Relaxed structures from a DFT study of interstitial H in amorphous SnO2

They can include metastable forms and reference structures, such as a clean host or a free molecule. Learned potentials proposed many of the starting structures, and made any amorphous part.

A periodic cell (1 H, 104 O and 52 Sn atoms, charge +1), relaxed in r2SCAN:
157
Lattice="12.6305 0 0 0 12.6305 0 0 0 12.6305" pbc="T T T"
O 1.064 1.373 0.127
Sn 11.999 4.604 0.101
Sn 8.557 5.947 0.095
Sn 2.297 12.409 0.1
O 3.777 1.157 0.248
Sn 4.51 6.424 0.206
O 9.777 7.833 0.235
O 0.685 11.11 0.151
Sn 2.686 2.967 0.305
O 5.98 11.788 0.351
Sn 5.727 1.075 0.893
Sn 1.145 7.653 0.899
Sn 8.9 12.158 0.886
O 1.108 4.074 1.001
O 6.719 5.564 0.967
O 5.839 3.075 1.144
O 12.201 6.389 1.109
O 3.702 4.74 1.17
O 2.318 9.284 1.315
O 4.991 9.648 1.325
O 11.324 3.62 1.724
O 9.611 5.789 1.744
O 7.946 10.609 1.698
O 7.65 0.768 1.942
Sn 10.734 7.517 2.019
O 12.319 8.843 1.989
O 4.717 7.071 2.05
O 2.355 11.925 2.113
O 2.558 2.314 2.272
O 10.291 11.788 2.316
O 2.158 7.002 2.437
Sn 0.984 10.403 2.42
Sn 6.004 11 2.405
O 8.453 3.591 2.462
Sn 6.601 4.36 2.627
O 4.995 0.191 2.664
Sn 0.585 3.09 2.731
Sn 3.7 8.667 2.784
O 9.178 8.521 2.856
Sn 3.244 5.505 3.049
O 0.339 1.182 3.119
Sn 10.253 4.469 3.233
Sn 3.084 0.749 3.367
O 10.194 1.817 3.434
Sn 9.158 10.451 3.48
Sn 8.28 1.919 3.616
Sn 11.326 0.273 3.816
O 5.033 4.916 3.792
O 6.447 2.594 3.935
O 2 4.198 3.873
O 7.413 6.044 3.882
O 10.572 6.532 3.901
O 2.085 9.371 3.884
O 4.954 9.952 3.869
O 12.523 11.187 3.96
O 12.091 4.067 4.116
O 7.31 11.036 4.062
O 3.91 7.293 4.46
Sn 8.845 7.4 4.637
O 3.973 1.922 4.789
Sn 5.733 6.593 4.837
O 9.324 4.081 4.92
O 1.336 6.555 4.861
O 9.869 11.779 4.887
O 2.361 12.305 4.914
O 6.9 8.218 5.245
O 9.342 9.32 5.206
O 7.95 1.199 5.512
Sn 0.801 4.804 5.51
Sn 1.678 8.319 5.594
Sn 6.324 10.157 5.567
O 5.426 12.105 5.568
O 11.988 0.623 5.717
Sn 5.883 1.477 5.689
Sn 0.554 11.667 5.97
O 1.187 2.765 6.059
Sn 3.61 11.552 6.332
O 8.973 6.458 6.436
O 1.906 10.255 6.378
Sn 3.195 2.75 6.517
O 2.734 4.766 6.532
O 12.565 8.25 6.463
O 5.259 3.115 6.703
Sn 10.02 4.551 6.721
O 5.527 5.889 6.681
Sn 9.673 10.721 6.679
O 4.744 9.846 6.766
O 11.998 4.778 6.874
O 10.49 2.518 7.026
O 11.671 10.78 6.989
O 3.776 0.805 7.133
O 2.847 7.896 7.221
O 7.609 10.587 7.17
Sn 12.441 1.902 7.259
O 8.174 3.654 7.342
Sn 8.72 1.639 7.405
O 1.087 0.273 7.601
O 6.764 1.169 7.744
Sn 3.699 6.137 7.657
O 10.015 8.892 7.728
O 9.591 12.455 7.889
Sn 6.384 4.336 7.967
Sn 12.015 9.065 8.131
Sn 8.845 7.263 8.292
O 3.183 11.187 8.343
O 2.592 2.539 8.506
O 10.02 5.534 8.606
Sn 3.837 9.294 8.558
O 4.53 4.662 8.77
Sn 2.747 0.453 8.899
O 7.274 5.922 8.92
O 4.676 7.48 8.913
O 7.339 8.441 8.971
O 12.381 2.351 9.146
O 12.531 7.338 9.17
O 2.329 5.733 9.268
Sn 7.236 10.426 9.274
O 9.137 1.829 9.582
O 12.5 10.264 9.614
Sn 6.2 1.207 9.699
O 6.483 3.217 9.71
O 5.268 10.18 9.783
O 9.263 10.429 9.835
Sn 2.978 3.908 9.865
O 2.382 8.873 9.902
O 7.479 12.309 9.905
O 4.36 0.74 10.002
Sn 9.642 12.433 9.99
Sn 11.154 6.175 10.088
O 9.914 7.748 10.065
Sn 6.198 7.153 10.177
Sn 1.504 7.095 10.455
O 1.623 12.617 10.544
O 11.426 0.043 10.736
Sn 0.16 1.515 10.896
Sn 1.241 10.239 11.011
O 1.614 3.156 11.101
O 0.152 5.568 11.08
O 5.471 5.565 11.268
Sn 9.447 2.666 11.354
Sn 9.032 9.008 11.45
O 7.23 9.914 11.398
O 4.088 3.446 11.473
O 7.752 7.242 11.463
O 6.491 1.661 11.707
O 11.379 2.862 11.708
Sn 6.095 3.676 11.748
O 10.262 5.241 11.677
O 5.038 8.072 11.662
O 0.547 8.41 11.742
O 3.235 10.852 11.747
O 9.167 0.763 12.005
O 8.111 3.978 11.963
Sn 5.187 10.105 11.959
O 2.549 6.723 12.189
H 10.848 10.947 12.207
O 9.925 10.702 12.405

A periodic cell (1 H, 104 O and 52 Sn atoms, charge +1), relaxed in HSE06:
157
Lattice="12.6305 0 0 0 12.6305 0 0 0 12.6305" pbc="T T T"
O 1.061 1.372 0.098
Sn 11.985 4.616 0.11
Sn 8.562 5.938 0.101
O 0.702 11.102 0.1
Sn 2.275 12.403 0.091
O 3.758 1.149 0.25
Sn 4.471 6.415 0.169
Sn 2.671 2.956 0.293
O 9.746 7.846 0.254
O 5.955 11.775 0.352
Sn 5.711 1.06 0.872
Sn 1.143 7.664 0.914
Sn 8.898 12.147 0.902
O 1.088 4.049 0.989
O 6.756 5.534 0.972
O 5.855 3.056 1.131
O 3.689 4.729 1.145
O 12.198 6.41 1.101
O 4.99 9.636 1.316
O 2.316 9.285 1.352
O 11.318 3.644 1.734
O 9.62 5.795 1.744
O 7.927 10.622 1.717
O 7.645 0.767 1.928
O 4.698 7.059 1.994
Sn 10.73 7.529 2.017
O 12.331 8.849 2.003
O 2.312 11.938 2.109
O 2.538 2.297 2.267
O 10.264 11.787 2.341
O 2.159 6.986 2.433
Sn 5.989 10.988 2.396
O 8.461 3.597 2.503
Sn 1.007 10.384 2.482
O 4.979 0.174 2.64
Sn 6.614 4.345 2.608
Sn 0.585 3.1 2.729
Sn 3.711 8.641 2.784
O 9.208 8.547 2.879
Sn 3.271 5.501 3.018
O 0.297 1.207 3.113
Sn 10.263 4.495 3.245
Sn 3.09 0.746 3.361
O 10.17 1.796 3.456
Sn 9.136 10.458 3.501
Sn 8.266 1.901 3.597
Sn 11.32 0.275 3.826
O 5.064 4.92 3.751
O 6.442 2.573 3.92
O 2.013 4.223 3.853
O 7.431 6.06 3.894
O 10.565 6.555 3.889
O 2.101 9.336 3.907
O 4.955 9.938 3.851
O 12.533 11.201 3.975
O 12.116 4.099 4.098
O 7.289 11.028 4.066
O 3.947 7.255 4.41
Sn 8.848 7.408 4.645
O 3.972 1.911 4.795
Sn 5.753 6.577 4.837
O 9.369 4.118 4.939
O 1.345 6.567 4.91
O 9.872 11.764 4.899
O 2.372 12.299 4.898
O 6.884 8.219 5.248
O 9.309 9.325 5.224
O 7.946 1.229 5.511
Sn 0.821 4.804 5.502
Sn 1.666 8.328 5.626
Sn 6.317 10.152 5.571
O 5.424 12.111 5.577
O 11.992 0.632 5.717
Sn 5.884 1.478 5.679
Sn 0.546 11.679 5.988
O 1.202 2.774 6.063
Sn 3.606 11.56 6.329
O 8.998 6.484 6.447
O 1.899 10.273 6.363
Sn 3.204 2.748 6.521
O 2.743 4.759 6.547
O 12.572 8.271 6.504
O 5.266 3.102 6.705
Sn 10.037 4.561 6.737
O 5.519 5.867 6.667
Sn 9.665 10.72 6.686
O 4.735 9.863 6.757
O 12.011 4.754 6.854
O 11.661 10.787 6.995
O 3.757 0.801 7.125
O 10.492 2.523 7.054
Sn 12.449 1.92 7.249
O 2.878 7.896 7.207
O 7.6 10.572 7.179
Sn 8.72 1.65 7.398
O 8.184 3.665 7.352
O 1.09 0.288 7.586
O 6.777 1.189 7.744
Sn 3.709 6.134 7.66
O 10.015 8.91 7.752
O 9.565 12.454 7.885
Sn 6.389 4.329 7.969
Sn 12.003 9.083 8.152
Sn 8.851 7.271 8.298
O 3.182 11.182 8.333
O 2.627 2.54 8.507
O 10.04 5.564 8.607
Sn 3.844 9.293 8.553
O 4.54 4.667 8.77
Sn 2.752 0.452 8.891
O 7.269 5.929 8.902
O 4.698 7.485 8.895
O 7.356 8.436 8.995
O 12.423 2.357 9.13
O 12.515 7.359 9.199
O 2.356 5.737 9.29
Sn 7.231 10.417 9.279
O 9.117 1.817 9.595
O 12.537 10.264 9.612
Sn 6.208 1.207 9.688
O 6.474 3.213 9.709
O 5.269 10.167 9.779
Sn 2.995 3.903 9.864
O 2.391 8.853 9.894
O 9.244 10.437 9.862
O 7.467 12.3 9.888
O 4.379 0.728 9.963
Sn 9.622 12.432 9.974
Sn 11.143 6.196 10.109
O 9.903 7.759 10.077
Sn 6.203 7.143 10.175
O 1.63 0.025 10.523
Sn 1.494 7.086 10.457
O 11.392 0.096 10.709
Sn 0.162 1.526 10.879
Sn 1.265 10.215 11.009
O 1.628 3.165 11.095
O 0.136 5.576 11.084
O 5.49 5.557 11.284
Sn 9.446 2.62 11.368
O 7.212 9.897 11.399
O 4.095 3.445 11.472
O 7.752 7.222 11.464
Sn 9.006 8.999 11.459
O 5.035 8.059 11.644
O 6.476 1.652 11.697
O 11.366 2.881 11.698
Sn 6.105 3.664 11.746
O 10.266 5.28 11.697
O 3.235 10.849 11.743
O 0.574 8.406 11.751
O 8.131 3.955 11.947
O 9.15 0.737 12.017
Sn 5.178 10.089 11.957
O 2.535 6.732 12.189
H 10.815 10.929 12.204
O 9.901 10.686 12.423

A periodic cell (1 H, 104 O and 52 Sn atoms, charge -1), relaxed in r2SCAN:
157
Lattice="12.6305 0 0 0 12.6305 0 0 0 12.6305" pbc="T T T"
O 1.155 1.304 0.149
Sn 12.061 4.606 0.09
Sn 8.562 5.967 0.112
O 0.682 11.137 0.219
O 3.84 1.15 0.287
Sn 2.711 2.916 0.332
Sn 4.486 6.443 0.258
O 9.745 7.864 0.287
O 6.361 11.88 0.443
Sn 1.169 7.7 0.815
Sn 8.7 12.18 0.908
Sn 5.766 1.107 0.956
O 1.134 4.036 1.024
O 6.747 5.578 1.014
O 12.258 6.38 1.132
O 5.839 3.108 1.191
O 2.355 9.321 1.225
O 3.688 4.779 1.252
O 5.035 9.801 1.334
O 11.334 3.61 1.697
O 9.659 5.782 1.732
O 7.967 10.511 1.831
O 12.343 8.85 1.939
O 4.852 7.196 2.039
Sn 10.775 7.502 2.028
O 7.65 0.821 2.112
O 2.408 11.918 2.053
O 2.566 2.29 2.284
O 2.265 7.055 2.324
Sn 1.014 10.431 2.339
O 10.227 11.785 2.303
O 8.449 3.622 2.48
Sn 6.086 11.045 2.488
O 5.021 0.199 2.695
Sn 0.563 3.026 2.72
Sn 6.581 4.397 2.676
Sn 3.765 8.74 2.695
O 9.258 8.491 2.919
O 0.325 1.127 3.095
Sn 3.095 5.501 3.143
Sn 10.261 4.454 3.221
Sn 3.109 0.721 3.34
O 10.232 1.834 3.478
Sn 9.178 10.443 3.521
Sn 8.328 2.013 3.735
Sn 11.302 0.226 3.782
O 4.954 5.006 3.807
O 2.13 9.388 3.791
O 1.985 4.044 3.914
O 7.391 6.027 3.93
O 10.579 6.48 3.923
O 4.998 9.99 3.884
O 12.543 11.16 3.888
O 6.477 2.688 4.033
O 12.093 4.056 4.095
O 7.356 11.094 4.162
O 3.928 7.472 4.483
O 1.584 6.401 4.72
Sn 8.861 7.379 4.67
O 3.985 1.906 4.796
O 9.326 4.004 4.916
Sn 5.7 6.629 4.862
O 9.903 11.758 4.92
O 2.396 12.274 4.884
O 9.319 9.309 5.25
O 6.917 8.208 5.254
Sn 0.797 4.757 5.513
Sn 1.923 8.23 5.461
O 7.968 1.207 5.582
Sn 6.352 10.146 5.593
O 5.455 12.108 5.615
O 12.03 0.543 5.683
Sn 5.902 1.472 5.737
Sn 0.607 11.58 5.88
O 1.136 2.744 6.128
O 0.132 8.073 6.268
O 1.983 10.186 6.313
Sn 3.64 11.527 6.325
Sn 3.178 2.716 6.53
O 8.965 6.391 6.451
O 2.737 4.725 6.557
Sn 10.018 4.497 6.727
O 5.53 5.845 6.683
O 4.762 9.8 6.748
Sn 9.716 10.699 6.738
O 5.268 3.078 6.764
O 11.959 4.939 6.804
O 11.73 10.601 6.784
O 10.538 2.476 7.035
O 3.766 0.804 7.121
O 2.915 7.817 7.18
O 7.638 10.59 7.171
Sn 12.447 1.736 7.282
O 8.216 3.583 7.399
Sn 8.787 1.548 7.511
O 1.121 0.165 7.564
Sn 3.727 6.084 7.715
O 10.1 8.761 7.658
O 6.814 1.12 7.82
Sn 12.12 8.895 7.904
Sn 6.418 4.299 8.002
O 9.673 12.389 7.973
Sn 8.876 7.205 8.321
O 3.269 11.196 8.304
O 2.53 2.515 8.514
O 10.046 5.463 8.633
Sn 3.844 9.266 8.576
O 4.554 4.595 8.806
Sn 2.771 0.408 8.901
O 4.732 7.435 8.911
O 7.358 8.389 8.906
O 7.293 5.876 8.955
O 12.564 7.276 9.091
O 12.31 2.165 9.173
Sn 7.251 10.384 9.225
O 2.348 5.701 9.296
O 0.006 10.217 9.264
O 9.216 1.722 9.672
O 5.315 10.153 9.702
O 9.264 10.348 9.691
Sn 6.244 1.192 9.765
O 6.543 3.204 9.752
O 2.435 8.854 9.839
Sn 2.978 3.867 9.883
O 4.36 0.903 9.969
O 7.47 12.251 10.018
Sn 11.2 6.163 10.087
O 9.929 7.696 10.079
Sn 6.223 7.166 10.208
Sn 9.585 12.305 10.333
Sn 1.567 7.208 10.398
O 1.676 0.066 10.548
O 11.57 12.4 10.803
Sn 0.226 1.484 10.944
O 1.61 3.147 11.128
O 0.192 5.594 11.084
Sn 12.479 10.411 11.179
O 5.481 5.581 11.321
O 7.2 9.78 11.31
Sn 9.501 2.758 11.364
O 4.084 3.478 11.519
O 7.796 7.233 11.452
Sn 9.101 9.079 11.454
H 11.022 9.6 11.608
O 11.46 2.847 11.691
O 10.291 5.189 11.68
O 5.056 8.075 11.697
O 0.469 8.393 11.683
O 3.638 11.077 11.714
O 6.511 1.689 11.759
Sn 6.102 3.699 11.777
O 8.111 4.024 11.967
Sn 5.301 10.104 11.962
O 9.438 11.06 12.103
O 9.282 0.952 12.168
O 2.548 6.738 12.166
Sn 2.403 12.306 12.596

A periodic cell (1 H, 104 O and 52 Sn atoms, charge -1), relaxed in HSE06:
157
Lattice="12.6305 0 0 0 12.6305 0 0 0 12.6305" pbc="T T T"
O 1.163 1.304 0.124
Sn 12.048 4.618 0.093
Sn 8.577 5.965 0.108
Sn 4.437 6.421 0.168
O 0.704 11.13 0.239
O 3.834 1.153 0.296
Sn 2.704 2.907 0.31
O 9.711 7.881 0.3
O 6.342 11.862 0.469
Sn 1.164 7.702 0.832
Sn 5.762 1.091 0.948
Sn 8.699 12.161 0.927
O 1.122 4.013 0.991
O 6.803 5.563 1.015
O 12.241 6.403 1.103
O 5.879 3.09 1.167
O 3.687 4.754 1.177
O 2.366 9.302 1.275
O 5.063 9.727 1.33
O 11.35 3.644 1.715
O 9.667 5.792 1.734
O 12.355 8.856 1.95
O 7.959 10.514 1.855
O 4.755 7.119 1.96
Sn 10.774 7.511 2.021
O 7.658 0.818 2.098
O 2.393 11.928 2.058
O 2.566 2.296 2.286
O 10.214 11.787 2.32
O 2.199 7.015 2.353
Sn 1.041 10.42 2.377
O 8.489 3.611 2.511
Sn 6.065 11.013 2.475
Sn 6.641 4.376 2.638
O 5.01 0.174 2.678
Sn 0.596 3.066 2.722
Sn 3.758 8.686 2.714
O 9.305 8.522 2.946
O 0.312 1.174 3.085
Sn 3.221 5.526 3.058
Sn 10.288 4.479 3.238
Sn 3.113 0.726 3.337
O 10.232 1.821 3.5
Sn 9.164 10.456 3.538
Sn 8.337 1.981 3.721
O 5.047 4.959 3.744
Sn 11.321 0.236 3.776
O 2.141 9.348 3.827
O 2.021 4.164 3.862
O 7.443 6.043 3.927
O 10.585 6.501 3.91
O 4.997 9.939 3.864
O 12.565 11.18 3.899
O 6.497 2.646 4.008
O 12.131 4.076 4.09
O 7.328 11.076 4.16
O 3.962 7.306 4.385
Sn 8.879 7.392 4.675
O 3.991 1.9 4.797
O 1.48 6.481 4.811
O 9.377 4.035 4.933
Sn 5.748 6.577 4.856
O 9.914 11.753 4.918
O 2.4 12.28 4.876
O 6.901 8.196 5.258
O 9.283 9.324 5.265
Sn 0.828 4.779 5.502
Sn 1.808 8.268 5.522
O 7.975 1.223 5.586
Sn 6.342 10.131 5.592
O 5.447 12.115 5.609
O 12.037 0.573 5.676
Sn 5.913 1.47 5.709
Sn 0.587 11.61 5.909
O 1.173 2.758 6.104
O 1.953 10.221 6.311
Sn 3.631 11.546 6.319
O 0.055 8.158 6.361
Sn 3.201 2.719 6.531
O 9.004 6.421 6.457
O 2.757 4.724 6.554
Sn 10.039 4.501 6.743
O 5.534 5.812 6.665
O 4.744 9.825 6.726
Sn 9.693 10.719 6.734
O 5.287 3.06 6.754
O 11.989 4.852 6.811
O 11.705 10.666 6.845
O 3.751 0.806 7.117
O 10.536 2.474 7.067
O 2.956 7.829 7.123
O 7.614 10.575 7.177
Sn 12.465 1.788 7.261
O 8.229 3.591 7.413
Sn 8.787 1.551 7.516
O 1.118 0.201 7.554
Sn 3.733 6.091 7.695
O 10.068 8.81 7.689
O 6.826 1.134 7.823
Sn 6.421 4.287 8
Sn 12.063 8.966 7.989
O 9.622 12.379 7.976
Sn 8.882 7.218 8.319
O 3.259 11.195 8.287
O 2.563 2.523 8.508
O 10.065 5.501 8.629
Sn 3.85 9.267 8.552
O 4.556 4.604 8.787
Sn 2.769 0.408 8.892
O 7.292 5.879 8.928
O 4.756 7.44 8.868
O 7.372 8.387 8.929
O 12.531 7.316 9.127
O 12.338 2.156 9.16
Sn 7.239 10.381 9.226
O 2.367 5.72 9.303
O -0.001 10.237 9.347
O 9.22 1.696 9.69
O 6.528 3.19 9.743
O 5.308 10.139 9.687
O 9.239 10.345 9.727
Sn 6.24 1.179 9.75
O 2.44 8.817 9.783
O 4.374 0.854 9.942
Sn 2.981 3.879 9.869
O 7.46 12.241 10.009
Sn 11.184 6.184 10.106
O 9.917 7.712 10.09
Sn 6.23 7.149 10.182
Sn 9.566 12.291 10.349
Sn 1.543 7.218 10.393
O 1.686 0.093 10.542
O 11.546 12.412 10.837
Sn 0.227 1.491 10.933
O 1.622 3.147 11.11
O 0.173 5.597 11.079
O 5.509 5.561 11.314
O 7.166 9.776 11.316
Sn 12.433 10.415 11.25
Sn 9.493 2.711 11.38
O 7.787 7.22 11.448
O 4.09 3.465 11.492
Sn 9.051 9.067 11.463
O 5.042 8.049 11.649
O 6.494 1.668 11.744
O 11.441 2.858 11.684
O 10.294 5.229 11.698
O 0.499 8.413 11.703
H 11.012 9.605 11.725
Sn 6.11 3.672 11.761
O 3.64 11.068 11.759
O 8.127 4.004 11.938
Sn 5.279 10.068 11.965
O 9.402 11.041 12.114
O 9.261 0.925 12.182
O 2.523 6.748 12.151
Sn 2.397 12.309 12.597

A periodic cell (104 O and 52 Sn atoms), relaxed in r2SCAN:
156
Lattice="12.6305 0 0 0 12.6305 0 0 0 12.6305" pbc="T T T"
O 1.099 1.392 0.12
Sn 12.021 4.613 0.111
Sn 8.569 5.967 0.092
Sn 2.328 12.419 0.093
Sn 4.511 6.417 0.213
O 0.728 11.122 0.176
O 3.814 1.157 0.268
Sn 2.716 2.97 0.327
O 9.787 7.905 0.252
O 6.011 11.772 0.346
Sn 5.773 1.058 0.909
Sn 1.154 7.649 0.904
Sn 8.938 12.114 0.867
O 1.123 4.071 1.023
O 6.738 5.535 0.971
O 12.213 6.389 1.129
O 5.864 3.06 1.17
O 3.717 4.734 1.191
O 2.336 9.273 1.302
O 4.995 9.651 1.317
O 11.33 3.624 1.724
O 9.61 5.806 1.75
O 7.965 10.565 1.724
O 7.675 0.716 1.965
Sn 10.741 7.527 2.023
O 12.344 8.836 2.005
O 4.752 7.068 2.052
O 2.393 11.925 2.114
O 2.572 2.297 2.286
O 10.318 11.721 2.315
O 2.191 6.995 2.426
Sn 1.006 10.412 2.395
Sn 6.041 10.984 2.396
O 8.478 3.573 2.48
Sn 6.629 4.345 2.644
O 5.026 0.175 2.671
Sn 0.592 3.066 2.733
Sn 3.726 8.662 2.768
O 9.195 8.504 2.894
O 0.336 1.159 3.1
Sn 3.25 5.498 3.079
Sn 10.265 4.47 3.24
Sn 3.132 0.74 3.375
O 10.212 1.78 3.425
Sn 9.161 10.442 3.504
Sn 8.304 1.889 3.636
Sn 11.338 0.236 3.813
O 5.049 4.903 3.8
O 2.015 4.171 3.885
O 7.436 6.022 3.897
O 10.589 6.517 3.91
O 2.114 9.363 3.866
O 4.984 9.934 3.859
O 6.477 2.576 3.958
O 12.557 11.171 3.958
O 12.107 4.048 4.117
O 7.321 11.049 4.079
O 3.93 7.281 4.458
Sn 8.868 7.389 4.666
O 4.008 1.914 4.805
O 1.383 6.524 4.849
Sn 5.753 6.576 4.846
O 9.355 4.048 4.934
O 9.893 11.764 4.904
O 2.381 12.306 4.916
O 6.91 8.205 5.239
O 9.333 9.32 5.235
Sn 0.814 4.784 5.516
O 7.985 1.193 5.552
Sn 1.712 8.302 5.57
Sn 6.33 10.143 5.561
O 5.437 12.095 5.571
O 12.016 0.613 5.714
Sn 5.925 1.457 5.728
Sn 0.573 11.653 5.971
O 1.208 2.758 6.09
Sn 3.623 11.544 6.334
O 1.925 10.237 6.357
Sn 3.224 2.738 6.531
O 2.763 4.754 6.537
O 8.964 6.424 6.454
O 12.607 8.219 6.451
O 5.294 3.099 6.728
Sn 10.026 4.518 6.745
O 5.553 5.878 6.692
Sn 9.68 10.719 6.726
O 4.743 9.831 6.756
O 11.996 4.812 6.857
O 11.695 10.748 6.97
O 3.801 0.791 7.14
O 10.52 2.491 7.081
O 2.861 7.877 7.213
O 7.595 10.582 7.155
Sn 12.466 1.867 7.283
O 8.203 3.61 7.381
Sn 8.765 1.57 7.488
O 1.116 0.256 7.609
Sn 3.725 6.126 7.664
O 10.057 8.826 7.685
O 6.789 1.121 7.78
Sn 6.418 4.316 7.995
O 9.602 12.394 7.96
Sn 12.039 9.042 8.112
Sn 8.856 7.251 8.312
O 3.166 11.174 8.331
O 2.682 2.525 8.534
Sn 3.824 9.279 8.549
O 10.037 5.519 8.629
O 4.561 4.664 8.783
Sn 2.796 0.442 8.918
O 4.669 7.469 8.93
O 7.299 8.407 8.9
O 7.293 5.897 8.957
O 12.541 2.46 9.127
O 12.547 7.331 9.17
Sn 7.206 10.399 9.237
O 2.35 5.727 9.273
O 9.088 1.75 9.625
O 12.5 10.255 9.598
Sn 6.263 1.182 9.744
O 6.485 3.2 9.734
O 5.236 10.18 9.745
O 9.22 10.326 9.681
Sn 3.022 3.912 9.884
O 2.369 8.878 9.902
O 4.421 0.681 10.016
O 7.484 12.245 9.997
Sn 11.162 6.194 10.106
O 9.908 7.748 10.084
Sn 6.209 7.165 10.19
Sn 9.645 12.271 10.22
Sn 1.52 7.092 10.457
O 1.653 0.01 10.553
O 11.481 0.149 10.57
Sn 0.199 1.566 10.879
Sn 1.207 10.243 11.025
O 1.653 3.197 11.129
O 0.167 5.586 11.091
Sn 9.479 2.678 11.326
O 5.483 5.564 11.28
O 7.151 9.818 11.323
O 4.128 3.433 11.493
O 7.76 7.26 11.477
Sn 9.039 9.089 11.457
O 6.536 1.664 11.74
O 11.417 2.92 11.664
O 10.289 5.287 11.711
O 5.008 8.062 11.66
O 0.553 8.404 11.748
O 3.242 10.852 11.738
Sn 6.132 3.682 11.774
O 8.146 4.007 11.935
Sn 5.18 10.1 11.942
O 9.253 0.871 12.109
O 9.689 10.947 12.066
O 2.549 6.705 12.197

A periodic cell (1 H, 104 O and 52 Sn atoms, charge +1), relaxed in r2SCAN:
157
Lattice="12.6305 0 0 0 12.6305 0 0 0 12.6305" pbc="T T T"
O 1.085 1.457 0.122
Sn 12.016 4.64 0.124
Sn 8.564 5.981 0.089
Sn 2.267 12.442 0.054
Sn 4.521 6.432 0.184
O 9.792 7.924 0.245
O 3.781 1.153 0.259
Sn 2.727 2.995 0.329
O 6.004 11.769 0.328
Sn 5.742 1.052 0.891
O 6.729 5.521 0.944
Sn 1.144 7.685 0.917
Sn 8.927 12.123 0.876
O 1.125 4.096 1.014
O 12.209 6.421 1.134
O 5.853 3.053 1.163
O 3.727 4.746 1.161
O 2.279 9.343 1.329
O 4.96 9.656 1.296
O 11.325 3.635 1.718
O 9.611 5.82 1.74
O 7.961 10.564 1.709
O 7.656 0.717 1.952
O 4.753 7.072 2.028
Sn 10.731 7.548 2.028
O 12.333 8.871 2.03
O 2.288 11.948 2.083
O 2.568 2.314 2.284
O 10.309 11.738 2.325
O 2.202 7.036 2.429
Sn 6.031 10.975 2.377
O 8.482 3.58 2.476
Sn 1.002 10.402 2.544
O 4.988 0.152 2.642
Sn 6.632 4.338 2.627
Sn 0.595 3.079 2.719
Sn 3.719 8.658 2.766
O 9.183 8.518 2.892
Sn 3.289 5.524 3.038
O 0.326 1.173 3.098
Sn 10.265 4.484 3.237
Sn 3.103 0.738 3.356
O 10.203 1.799 3.415
Sn 9.155 10.453 3.51
Sn 8.296 1.883 3.618
Sn 11.328 0.265 3.836
O 2.026 4.232 3.835
O 5.066 4.896 3.78
O 4.982 9.919 3.84
O 6.474 2.57 3.935
O 7.446 6.032 3.879
O 10.589 6.531 3.904
O 2.134 9.361 3.921
O 12.52 11.186 4.036
O 12.118 4.072 4.101
O 7.307 11.05 4.064
O 3.931 7.244 4.436
Sn 8.866 7.395 4.662
O 4.017 1.907 4.773
Sn 5.764 6.571 4.83
O 9.364 4.075 4.935
O 1.288 6.574 4.862
O 9.873 11.784 4.918
O 2.365 12.292 4.892
O 6.907 8.207 5.24
O 9.333 9.327 5.235
O 7.967 1.186 5.538
Sn 0.855 4.786 5.479
Sn 6.316 10.144 5.548
Sn 1.648 8.328 5.618
O 5.421 12.088 5.557
O 11.992 0.685 5.723
Sn 5.912 1.45 5.693
O 1.284 2.74 5.967
Sn 0.539 11.733 6.045
Sn 3.601 11.552 6.318
O 8.985 6.423 6.446
O 1.866 10.272 6.385
Sn 3.251 2.758 6.494
O 2.778 4.781 6.505
O 12.55 8.222 6.499
O 5.307 3.099 6.707
O 5.567 5.88 6.678
O 4.717 9.837 6.733
Sn 9.664 10.723 6.726
Sn 10.021 4.489 6.755
O 12.067 4.462 6.871
O 11.669 10.787 7.013
O 3.795 0.809 7.114
O 10.455 2.462 7.055
O 7.576 10.591 7.146
Sn 12.46 2.065 7.212
O 2.849 7.891 7.205
O 8.2 3.604 7.388
Sn 8.735 1.55 7.472
O 1.085 0.367 7.605
Sn 3.736 6.144 7.641
O 10.039 8.853 7.701
O 6.773 1.119 7.78
Sn 6.43 4.326 7.979
O 9.566 12.383 8
Sn 12.016 9.078 8.15
Sn 8.86 7.257 8.295
O 3.152 11.197 8.329
O 2.619 2.582 8.487
Sn 3.822 9.292 8.528
O 10.095 5.544 8.587
O 4.582 4.675 8.754
Sn 2.77 0.487 8.871
O 7.318 5.9 8.95
O 4.687 7.484 8.894
O 7.3 8.411 8.89
O 12.359 2.426 9.127
O 12.547 7.352 9.19
Sn 7.184 10.396 9.217
O 2.372 5.724 9.261
O 9.158 1.724 9.643
O 12.542 10.293 9.612
Sn 6.221 1.206 9.733
O 6.504 3.214 9.729
O 5.221 10.196 9.733
O 9.2 10.342 9.687
Sn 3.075 3.916 9.86
O 2.397 8.83 9.891
O 4.372 0.768 9.99
O 7.423 12.25 9.994
Sn 11.158 6.215 10.115
O 9.895 7.756 10.079
Sn 6.214 7.165 10.169
Sn 9.527 12.297 10.214
O 1.66 0.176 10.522
Sn 1.525 7.054 10.462
O 11.484 0.115 10.72
Sn 0.288 1.709 10.859
Sn 1.283 10.165 11.009
O 1.67 3.277 11.109
O 0.158 5.581 11.09
Sn 9.487 2.699 11.341
O 5.477 5.567 11.251
O 7.145 9.833 11.311
H 11.763 12.066 11.366
O 4.139 3.427 11.486
O 7.751 7.272 11.479
Sn 9.025 9.098 11.456
O 5.008 8.072 11.633
O 6.523 1.665 11.729
O 11.425 2.921 11.679
O 10.282 5.286 11.704
O 0.556 8.385 11.744
O 3.222 10.869 11.708
Sn 6.138 3.69 11.779
O 8.148 4.011 11.94
Sn 5.171 10.108 11.926
O 9.247 0.876 12.1
O 9.7 10.979 12.051
O 2.553 6.73 12.21
O 0.639 11.211 12.587
